Crystal & Space group & Theory & Result \\
\hline
Ba2AgAu2 & P4/mbm & DFT (r2SCAN) & width of hyperbolic range 0.00 eV; mean interband ε2 from 800 to 2500 nm 24 \\
Hg$_2$CsCl$_4$ & #2 & r²SCAN+rVV10 & mean Bader basin volume (Cs) 38.5 Å³; mean Bader basin volume (Hg) 25.6 Å³; mean Bader basin volume (Cl) 30.6 Å³ \\
FeMnSrC$_2$ & #119 & DFT (r2SCAN) & quadrupole coupling size (Mn) 69.0 MHz; highest NQR line (Mn) 20.7 MHz; field gradient Vzz (Fe) 4.91 ×10²¹ V/m²; field gradient's asymmetry (Fe) 0.00; field gradient Vzz (C) 2.00 ×10²¹ V/m²; field gradient's asymmetry (C) 0.43 \\
AlMn$_4$SiC$_2$ & #187 & DFT (r2SCAN) & mean Bader charge (Mn) 0.65 e; mean Bader charge (Al) 0.39 e; mean Bader charge (Si) -0.36 e; mean Bader charge (C) -1.32 e \\